Computed values

compound & system & functional & remark & result \\
\hline
scission of the Sn-O linkage in Sn(OH)3-OZn(OH)(H2O)2, a cluster model for an oxide containing In, Ga, Zn or Sn such as IGZO or ITO, by HF in water & 3 added explicit waters, c(etchant) = 1 mol/L, via initial addition of the new group to the metal & PBE0-D3(BJ)/SMD//B3LYP-D4 & this method missed its lab check; the metal has fewer neighbors than in many solids, so may react far more easily than its film; the metal may hold too few waters; ωB97M-V's barriers on metals are below measured ones; forms with a further bridge, which can be much lower, were left out & Gibbs free energy barrier at 25 °C (largest rise from the reactants or any preceding minimum) 58.4 kJ mol⁻¹; log10 k (Eyring, per bond, k in s⁻¹, 25 °C, 1 M etchant) 2.6 \\
α-quartz silica & P–vacancy defect pair (P_{Si}–V_{Si}), total magnetic moment 1 μB for q = -2 and 0 μB for q = -3, metastable configuration at q = -2 & HSE06 & one charge is never the lowest (negative U); an unsure charge correction; such barriers missed their lab check, and real ones can be far lower & electron capture barrier Eb (classical, CCD, initial charge state q = -2) 0.58 eV; Marcus barrier for conduction-band electron capture by the -2 charge state 0.68 eV; Marcus barrier height for hole trapping at the defect with charge -3 2.23 eV \\
6-atom Sb cluster on H-covered Si(100)-(2×1), each dimer atom bearing one H & adsorbed without reacting with the surface & r²SCAN+rVV10 & this method missed its lab check; rests on an intact structure that is metastable against reacting with the surface; the flat form isn't level & energy difference between heaped or upright and flat-lying structures (former minus latter) -2.19 eV \\
2H-aluminum nitride & Sb at the N position, charge +1, spin 1/2, about C3v symmetry, nucleus: Al with 3 N at 1.86 to 1.87 Å and 1 Sb at 2.39 Å, 2.39 Å from the atom with the most spin, mean of 3 alike & HSE06 & the isotropic part lacks core polarization & ²⁷Al isotropic hyperfine coupling constant -7.30 MHz; b(²⁷Al) = (A∥ − A_iso)/2 1.89 MHz \\
thermal RhAl ALD (substrate: Al/Rh-terminated RhAl(110), dose order: [RhCl(PF3)2]2, Al(CH3)3, H2) & doses: 10 Pa for 2 s then 100 Pa for 10 s then 100 Pa for 10 s, with 5 s purges & a mean-field microkinetic model on rev-vdW-DF2 (worse than guessing on published processes) & this model missed its lab check; growth from the precursor alone may be false; self-limited growth, off the film's composition, with solid Rh2P favoured & net per-cycle Al growth at 200 °C 1.1 atoms/nm²; net per-cycle Rh growth at 200 °C 16 atoms/nm² \\
tetragonal (P42/nmc) ZrO2 with Sc on 3.12% of the cation sites and H on 1.56% of the anion sites & stress-free, one quasi-random Zr31ScO63H cell & PBEsol & the same calculation in r2SCAN+rVV10 missed its lab check & energy relative to the polar o-phase (Pca2_1) 25.9 meV per formula unit \\
amorphous In-Ga-Zn oxide (In:Ga:Zn = 4:1:1) & In atom (neighbours O at 2.09, 2.09, 2.13, 2.15, 2.29 and 2.48 Å; nearest metal Zn at 2.98 Å; 3.23 Å from the defect) at interstitial H (charge +1; as a hydroxyl; nearest metals In at 2.7 Å, Zn at 2.7 Å, Zn at 2.8 Å, In at 2.8 Å and In at 2.9 Å) & HSE06 on r²SCAN geometries & such values missed their lab check, which had only other elements; a learned potential made the glass & ¹¹⁵In nuclear quadrupole coupling constant (C_Q) -186 MHz; quadrupolar asymmetry parameter ηQ 0.55 \\
the reaction Rh(acac)(cod)* → Rh(acac)* + cod* on Rh(111) precovered with 11.4 Al per nm² & 1.57 nm² cell, acac: acetylacetonate, cod: 1,5-cyclooctadiene & harmonic transition-state theory on optB88-vdW//rev-vdW-DF2 & the same calculation in rev-vdW-DF2 missed its lab check on clean surfaces' barriers; the layer has a lower arrangement that the search missed; the barrier may be far too high, as the path may not begin at the reactant's lowest pose; the saddle has no imaginary mode on a rigid slab; the surface itself rearranges; the search may have missed a lower arrangement of the layer; may be too fast, as any rise to the separated fragments isn't counted & log10 of the reactive sticking coefficient at 300 °C 0.0 \\